{"compound": "surface of H₂N–Si–NH–Si(O)–CH₃ dimers", "method": "VASP (PBE, half hole)", "Si 2p shift of the right atom [eV]": 1.45}
{"compound": "Br–Si–O–Si–F dimers", "method": "VASP (PBE, half hole)", "Si 2p shift of the right atom [eV]": 1.91}
{"compound": "H–Si(O)–O–Si–H dimer structure strained to +1%", "method": "VASP (PBE, initial state)", "Si 2p shift of the right atom [eV]": 0.40}
{"compound": "HO–Si–Si–CH₃ surface dimer", "method": "VASP (PBE, initial state)", "Si 2p shift of the right atom [eV]": 0.00}